Simulation summary

CH3C(CH2)CH3 adsorbed on the N-precovered Al-terminated θ-CuAl2(001) surface (8.2 N atoms/nm²), slab cell with a surface area of 1.46 nm² by rev-vdW-DF2 (remark: the surface itself rearranges; the layer rearranges into a higher form than its reference, and a lower one may exist; the layer has a lower arrangement that the search missed; the search may have missed a lower arrangement of the layer; may include a further rebuilding of the surface) => q_Bader(ads) -1.41 e, ΔWF on adsorption -0.14 eV, highest unscaled harmonic adsorbate frequency ω_max 2972 cm^-1
NH3 on (0001)-oriented ruthenium with a preadsorbed MeCp density of 1.9 × 10¹⁴ cm⁻², slab cell with a surface area of 1.59 nm² by rev-vdW-DF2 => q_Bader(ads) 0.09 e, ΔWF on adsorption -0.30 eV, highest unscaled harmonic adsorbate frequency ω_max 3424 cm^-1
H2O2 on PF3-precovered Ir(111) (2.9 PF3/nm²), slab cell with a surface area of 1.03 nm² by rev-vdW-DF2 => q_Bader(ads) 0.03 e, ΔWF on adsorption -0.02 eV, highest unscaled harmonic adsorbate frequency ω_max 3465 cm^-1